With r²SCAN+rVV10, we obtain for C4H10Cl2N10Zn [C2/c] (at 16 GPa) (remark: doubtful) a directionally averaged hole effective mass (harmonic mean) of 2.250 m₀.
Calculations on PbAg₂S₂ [#141] with HLE17 yield a directionally averaged hole effective mass (harmonic mean) of 0.434 m₀.
With r²SCAN+D3(BJ), we obtain for SiS₂ [#140] a directionally averaged hole effective mass (harmonic mean) of 1.750 m₀.
With r2SCAN, we obtain for PbCd₃S₄ [#6] a directionally averaged hole effective mass (harmonic mean) of 0.885 m₀.